Computed values

## amorphous HfO₂ film surface with an areal OH density of 6.7/nm², reaction C6H13S* + H* → HexSH at a full inhibitor layer of hexanethiol (bound by HexSH + OH* → C6H13S* + H2O; 4.2 per nm²), 1.19 nm² supercell
transition-state theory on ωB97M-V//r2SCAN+rVV10 results
remark: r2SCAN+rVV10 missed its lab check on layers' densities and losses; one patch of a glass that a learned potential made
Arrhenius activation energy for the forward reaction (250 °C): 0.46 eV
base-10 logarithm of the forward rate constant in s⁻¹ at 250 °C: 8.5
lg(k_rev/s⁻¹), T = 250 °C: 9.8
activation energy from the local Arrhenius slope for gaseous product desorption at 250 °C: 1.14 eV
log10(k_des/s⁻¹) of the gaseous product at 250 °C: 7.7